Computed values

| Compound | Method | Remark | Result |
|---|---|---|---|
| Ta3B4/BAs (110) | r2SCAN meta-GGA | - | interface energy 1.93 J/m² |
| hexagonal Re (10-11)/sillenite Bi12GeO20 (110) | r²SCAN+rVV10 | - | shortest distance across 1.99 Å; interface dipole 1.13 eV |
| AlAs0.4375Sb0.5625–Hg0.5Zn0.5Se heterointerface (substrate: InP0.9375Sb0.0625(110)) | HSE06 with spin–orbit coupling | this method failed a lab check: barrier for electrons | electron barrier from the first layer into the second -1.283 eV |
| tetragonal AlGaAs2 (112) [zincblende (110)]/cubic HfPdSn (110) | r²SCAN+rVV10 | - | work of separation 1.78 J/m²; shortest distance across 2.48 Å; interface dipole 0.15 eV |